First-principles data

We ran PBEsol on a neutral Sc vacancy in CaScIn6 (space group P4/mmm) (32-atom cell, from the pure elements) and found that its defect formation enthalpy ΔHf is 1.74 eV.

We ran BEEF-vdW on neutral antisite Al on the Y sublattice (6-fold site) in Y3Al2 (space group No. 127) (30-atom cell, Y-rich growth conditions) (remark: doubtful: it includes the strain energy of another functional's geometry) and found that its defect formation enthalpy ΔHf is 2.21 eV.

When a neutral vacancy on the Ba sublattice in BaPdP (space group No. 187) (24-atom simulation cell, with respect to the elemental phases) is calculated with r²SCAN+SOC, the defect formation enthalpy ΔHf is 4.43 eV.

When a neutral Sn-on-Zn antisite (site 1 of 2) in Zn2SnSiN4 (space group I-4) (40-atom cell, from the pure elements) is calculated with optB86b-vdW (remark: doubtful: it includes the strain energy of another functional's geometry), the defect formation enthalpy ΔHf is 3.39 eV.

When neutral antisite As on the P sublattice in Hf4Sb2AsP (space group No. 164) (32-atom simulation cell, with respect to the elemental phases) is calculated with HSE06 (remark: doubtful: it includes the strain energy of another functional's geometry), the defect formation enthalpy ΔHf is 0.66 eV.

When a neutral vacancy on the C sublattice (next to 6 Nb) in Nb5WC2N4 (space group No. 156) (48-atom simulation cell, with respect to the elemental phases) is calculated with r2SCAN, the defect formation enthalpy ΔHf is 2.11 eV.

When a neutral Li interstitial in CaSb2O4 (space group No. 12) (28-atom simulation cell, with respect to the elemental phases) is calculated with PBEsol+D3(BJ), the defect formation enthalpy ΔHf is -0.27 eV.

We ran r2SCAN on a neutral Sc vacancy (14-fold site) in Sc3PdO (space group Cmcm) (30-atom cell, from the pure elements) and found that its defect formation enthalpy ΔHf is 2.44 eV.